Task: estimate the PBEsol + Landauer transport result for interstitial O at the asymmetric 52.2° grain boundary (3 -4 0)/(2 -11 10) (Σ75) in bcc Mo (site ranked 3 of 142 from the most stable by a learned potential, 0.67 solute atoms per nm²) (remark: the same calculation in r2SCAN missed its lab check on pure metals' clean boundaries).
Answer: Δγ_GB (specific resistance change from the clean GB) 0.022 fΩ m², resistance-area product 0.928 fΩ m², average reflection probability R for electrons incident from the (3 -4 0) grain 53.4 %, average reflection probability R for electrons incident from the (2 -11 10) grain 52.7 % and Landauer conductance per unit area 0.5713 ×10¹⁵ S/m²

Q: What does PBEsol + Landauer transport give for interstitial H at the asymmetric 70° grain boundary (10 -6 -4 1)/(8 -6 -2 -9) in hcp Ru (site ranked 2 of 112 from the most stable by a learned potential, 0.99 solute atoms per nm²) (remark: the same calculation in r2SCAN missed its lab check on pure metals' clean boundaries)?
A: The Δγ_GB (specific resistance change from the clean GB) is -0.003 fΩ m², the resistance-area product is 0.760 fΩ m², the average reflection probability R for electrons incident from the (10 -6 -4 1) grain is 51.5 %, the average reflection probability R for electrons incident from the (8 -6 -2 -9) grain is 57.4 % and the Landauer conductance per unit area is 0.7160 ×10¹⁵ S/m².

Task: estimate the PBEsol + Landauer transport result for the carbon-containing Σ = 3 (112)[1-10] symmetrical tilt boundary in face-centred cubic Cu (interstitially segregated, 6.39 solute atoms per square nanometre) (remark: the same calculation in r2SCAN missed its lab check on pure metals' clean boundaries; the solute changed the boundary's structure; may not be converged).
Answer: Δγ_GB (specific resistance change from the clean GB) 0.459 fΩ m², resistance-area product 0.563 fΩ m², average electron reflection coefficient 38.8 % and Landauer conductance per unit area 0.6901 ×10¹⁵ S/m²